PBEsol on HSE06 geometries gives the Sc$_{Mg}$-F$_{O}$ associate in MgO (magnesium monoxide) [Fm$\bar{3}$m, No. 225] (charge 0, spin 1, about Cs symmetry, nucleus: F with 3 Mg at 1.95 to 1.98 Å and 1 Sc at 2.34 Å, part of the defect, 2.34 Å from the atom with the most spin) (remark: the ground state is unsure; not a gapped ground state in this method; in a test radical the isotropic part was over 25% off the all-electron value) an a$_{iso}$(¹⁹F) of 526 MHz and an anisotropic hf coupling A$_{aniso}$ of ¹⁹F (A∥ = A$_{iso}$ + 2A_aniso) of 26.4 MHz.